DFT results

Task: estimate the r²SCAN result for an In atom (bonded to 5 O; to 6 O without the defect; 2.27 Å from the defect) at an O vacancy (charge 0; the missing O was bonded to 2 In, 1 Ga and 1 Zn; nearest metals Zn at 1.5 Å, Ga at 1.6 Å, In at 2.3 Å, In at 2.6 Å and Zn at 3.8 Å) in InGaZnO4 in a low-density amorphous state at 5.53 g/cm³ (remark: such values missed their lab check, which had only other elements; a learned potential made the glass).
Answer: ¹¹⁵In quadrupolar coupling constant C_Q 132 MHz and quadrupolar asymmetry parameter ηQ 0.71

Task: estimate the rev-vdW-DF2//r2SCAN+rVV10 result for the reaction [C5HF6O2]* + Ru(tmm)(CO)3 → [C5HF6O2]Ru(tmm)(CO)2* + CO (Ru(tmm)(CO)3 = tricarbonyl(trimethylenemethane)ruthenium) at a full inhibitor layer of hexafluoroacetylacetone (enol) (bound by Hhfac → C5HO2F6* + ½ H2; 2.7 per nm²) on bare Cu(111) (1.48 nm² cell) (remark: not checked against measurements; an unconfirmed saddle).
Answer: TS energy relative to separated reactants 2.03 eV and activation energy Ea referenced to the adsorbed state 2.34 eV

Q: What does r²SCAN give for a free-standing [110] nanowire (d = 1.65 nm) of MoSi2 (molybdenum disilicide) in I4/mmm (periodic Mo24Si48 cell of 72 atoms, current parallel to the wire, at 300 K) (remark: not checked against measurements; the k-mesh may miscount a channel)?
A: The ballistic-limit conductance (chemical potential shift Δμ = -0.2 eV) is 5.87 G₀, the ballistic-limit conductance (chemical potential shift Δμ = -0.1 eV) is 4.84 G₀, the ballistic-limit conductance (chemical potential shift Δμ = +0.1 eV) is 4.32 G₀ and the ballistic-limit conductance (chemical potential shift Δμ = +0.2 eV) is 6.15 G₀.

Task: estimate the r2SCAN+rVV10 result for the removal of one surface atom as Mo(g) on H-covered Mo(110) at a coverage of 21.5 H atoms/nm², starting from the clean surface (periodic surface cell, 0.84 nm² in area) (remark: not checked against measurements; an upper bound).
Answer: lowest-energy removal cost among the sites examined, any ligands taken off the surface 6.17 eV

Task: estimate the optB88-vdW//r2SCAN+rVV10 result for bis(cyclopentadienyl)dimethylhafnium adsorbed on AlN(0001) surface terminated by NH2 on three quarters of the top Al and by NH3 on the remaining quarter (1.00 nm² of surface per supercell) (remark: not checked against measurements; the polar slab has an unscreened field).
Answer: molecular adsorption energy (negative if bound) -0.82 eV

Task: estimate the RPBE//rev-vdW-DF2 result for CH3CH(CH2)CH3 on IrAl(110) with mixed Al/Ir termination (slab area 1.02 × 10⁻¹⁴ cm² per cell) (remark: not checked against measurements; the surface itself rearranges; a forced packing, past saturation).
Answer: E_f per adsorbate at 6.8 nm⁻² (average, referenced to CH4(g) and H2(g)) 5.55 eV

Q: What does PBE0-D3(BJ)//ωB97X-D3(BJ) give for the dissociative attachment of a free electron to PO2Br (gas phase, products PO2⁻ and Br) (remark: not checked against measurements)?
A: The 0 K thermochemical threshold energy is -0.37 eV.

Task: estimate the one-shot HSE06 on r2SCAN+rVV10 orbitals and geometries result for a free-standing (001) film of 4 cation layers cut from monoclinic (P21/c) Hf0.5Zr0.5O2 (Hf and Zr in alternate planes, with 2 H2O taken up on each face per 27 Å² cell) (remark: not checked against measurements).
Answer: energy with respect to the bulk monoclinic (P21/c) phase and isolated H2O at 0 K 12.5 meV per cation and ΔE_bulk of the parent phase relative to the m-phase (P21/c) 0.1 meV per cation

Task: estimate the PBEsol + Landauer transport result for the (11-21) TB in MoP (WC structure) (remark: the same calculation in r2SCAN missed its lab check on pure metals' clean boundaries).
Answer: areal resistance 1.07 fΩ m², mean probability of electron backscattering at the interface 41.5 % and G/A (Landauer) 0.3877 ×10¹⁵ S/m²

Task: estimate the r²SCAN result for vacancy-mediated Ag diffusion in TiSi2 (titanium disilicide) in Fddd (on the Ti sublattice, in a pair with one Ti vacancy, cell setting with a < b < c) (remark: this method missed its lab check; an upper bound).
Answer: diffusion activation energy at constant vacancy concentration 3.78 eV

Task: estimate the rev-vdW-DF2 result for the reaction Rh(acac)(CO)2* → Rh(acac)(CO)* + CO* on Rh(111) precovered with 10.2 H per nm² (1.57 nm² cell, acac: acetylacetonate).
Answer: Rh–C distance in the transition state, breaking bond 3.05 angstrom, transition-state imaginary-mode wavenumber with immobile slab atoms, sign dropped 114 cm⁻¹, net charge on the adsorbate at the saddle point (Bader partitioning) -0.18 e and ΔZPE‡ (forward) -0.02 eV

Q: What does scalar-relativistic CCSD(T) give for an isolated pair of neutral In and Cs atoms (lowest electronic state found, head-on collision, by centre-of-mass energy) (remark: not checked against measurements)?
A: The distance of closest approach at 1 eV is 2.593 angstrom, the distance of closest approach at 3 eV is 2.321 angstrom, the distance of closest approach at 10 eV is 1.962 angstrom, the distance of closest approach at 30 eV is 1.626 angstrom, the distance of closest approach at 100 eV is 1.280 angstrom and the distance of closest approach at 300 eV is 1.010 angstrom.

Q: What does harmonic transition-state theory on rev-vdW-DF2 give for the H-elimination step cyclo[CH2CH2CH2CH2CH2]* → cyclo[CH2CH2CH2CH2CH]* + H* on an Al3Sc(111) slab with Al/Sc termination (remark: this method missed its lab check on barriers)?
A: The lg(k_fwd/s⁻¹) at 200 °C is 2.9, the lg(k_fwd/s⁻¹) at 300 °C is 4.6, the lg(k_fwd/s⁻¹) at 400 °C is 5.7, the log10 of the reverse rate constant in s⁻¹ at 300 °C, per site at unit coverages is 5.2 and the log10 of the reaction probability per incident gas molecule at 300 °C is -7.9.

Q: What does ωB97X-D3(BJ) give for gaseous Hf(CF3)(OMe)3⁻ (doublet, anion of: trimethoxo(trifluoromethyl)hafnium) (remark: the ion is at best metastable)?
A: The q_Hirshfeld(Hf) is 0.51 e, the q_Hirshfeld(CF3) is -0.48 e, the q_Hirshfeld per OCH₃ ligand is -0.34 e, the Hf Hirshfeld spin population is 0.84, the Hirshfeld-integrated spin density ρs on the trifluoromethyl group is 0.06 and the spin population per OMe ligand (Hirshfeld) is 0.03.

Q: What does HSE06 give for O_i defect in amorphous In-Ga-Zn oxide, cation ratio In:Ga:Zn = 3:1:1 (site relaxing to a peroxide at q = 0, with O–Zn = 1.97 Å and O–Ga = 2.04 Å on one O, O–In = 2.09 and 2.19 Å on the other) (remark: a learned potential made the glass; not checked against measurements, and a related check on crystals missed; a single hole may be bound too weakly; one site in one model)?
A: The effective correlation energy U is -1.52 eV.

Q: What does ωB97M-V//r2SCAN+rVV10 give for the reaction Al* + 3 F* + 3 SiBr4(g) → Al vacancy + AlBr3(g) + 3 SiFBr3(g) at a top Al atom (originally bonded to 2 O and 2 F) on amorphous Al2O3 with 7.2 F per nm² (1.11 nm² cell) (remark: r2SCAN+rVV10 missed its lab check on which materials etch; one patch of a glass that a learned potential made; the surface is metastable, as it has a lower form)?
A: The overall reaction energy per atom removed is 2.21 eV.

Q: What does r2SCAN+rVV10 give for a cluster of 6 Cu atoms on a 4H-SiC(0001) surface whose top-layer Si atoms are each terminated by a single H (most stable isomer not lying flat on the surface)?
A: The minimum Cu–Cu distance within the cluster is 2.28 angstrom, the min. distance to a surface hydrogen atom is 1.59 angstrom, the net Bader charge of the cluster is 0.15 e, the Hirshfeld-partitioned net spin moment on the supported cluster is 0.0 μB and the adhesion energy from a single-point free-cluster reference at the supported geometry (positive if bound) is 1.81 eV.

Task: estimate the r2SCAN on r2SCAN+rVV10 geometries result for intact adsorbed Pt(MeCp)Me3 on bare RuAl(110) surface (at a coverage of 1.00/nm²) (remark: partly dissociated, with a bond stretched by over 18%; at best metastable, as a reacted form is lower).
Answer: work function with the adsorbate present 3.90 eV

Task: estimate the r2SCAN+rVV10 result for SiH(NMe2)3 adsorbed on hydroxylated bixbyite Y2O3(111), with 3.1 bridging OH per nm² (non-dissociative adsorption, θ = 0.52 nm⁻²).
Answer: slab deformation energy 1.23 eV, adsorbate distortion energy 3.85 eV, interaction energy between the distorted adsorbate and distorted surface -6.38 eV and Ec^nl contribution to E_ads -0.71 eV

Q: What does LC-ωPBE-D3(BJ)/SMD//B3LYP-D4 give for the aqueous cleavage of the B-N bond of B(OH)2-NHSiH3 (a cluster model of SiBN) by HF (3 further explicit waters, etchant at 1 mol/L, associative path) (remark: this method missed its lab check)?
A: The G_rel of the reactant complex (RC) at 25 °C, with the infinitely separated reactants set to zero is 22.6 kJ mol⁻¹, the Gibbs free energy difference ΔG at 25 °C of transition state 1 (B-F formation accompanied by H transfer) with respect to the sum of the isolated reactants is 72.7 kJ mol⁻¹, the Gibbs free energy at 25 °C of adduct intermediate Int1 referenced to the infinitely separated reactants is 52.0 kJ mol⁻¹, the Gibbs free energy of TS2 (2 H transfers) relative to the separated reactants at 25 °C is 52.8 kJ mol⁻¹, the ΔG(separated reactants → adduct Int2) at 25 °C is -3.0 kJ mol⁻¹ and the ΔG‡ for B-N bond cleavage via TS3 measured from the separated reactants at 25 °C is 18.1 kJ mol⁻¹.

Q: What does ωB97M-V/C-PCM//B3LYP-D4 give for the aqueous reaction Al(OH)2(H2O)-OSi(OH)3 + HCl (Al–O cleavage, Al silicate cluster model) (via initial addition of the incoming ligand to the metal, 1 M etchant as a preformed complex, 3 added explicit waters) (remark: this method missed its lab check; includes the metal's uptake of water; the metal may hold too few waters; forms with a further bridge, which can be much lower, were left out)?
A: The G(product complex) − G(separated reactants) at 25 °C is -13.3 kJ mol⁻¹.

Task: estimate the r2SCAN on HSE06 geometries result for N on O's site in monoclinic HfO2 in P21/c (charge 0, spin 1/2, on the O site with 3 Hf at a mean 2.08 Å, about C1 symmetry, nucleus: O with 3 Hf at 2.04 to 2.14 Å, 2.8 Å from the atom with the most spin) (remark: this charge is never the stable one; in a test radical the isotropic part was over 25% off the all-electron value).
Answer: a_iso(¹⁷O) -10.5 MHz and axial component of the ¹⁷O hyperfine tensor, (A∥ − A_iso)/2 -5.92 MHz

Task: estimate the r²SCAN result for a Zn atom (bonded to 4 O; 2.54 Å from the defect) at an O vacancy (charge +2; the missing O was bonded to 2 In and 2 Zn; nearest metals In at 1.8 Å, Zn at 2.2 Å, Zn at 2.5 Å, In at 2.9 Å and Zn at 3.2 Å) in amorphous ternary oxide containing indium and zinc in a mole ratio of 1 to 5 (remark: not checked against measurements; a learned potential made the glass; without the cell's charged background, about 0.2 eV higher per unit of positive charge; with the core hole its sign may differ).
Answer: Zn 1s binding energy shift in the initial-state approximation, relative to the Zn mean in the pristine film 0.12 eV and initial-state Zn 1s core-level binding energy shift relative to the same atom in the defect-free structure 0.11 eV

Task: estimate the GGA-PBEsol result for O on N's site in a stack of orthorhombic Hf0.5Zr0.5O2 between TiN(111) electrodes (1.2 Å inside the electrode from interface 1, at a site bonded to 6 Ti, 6.3×10¹³ per cm²) (remark: one site in one model).
Answer: Bader charge of the O atom -1.42 e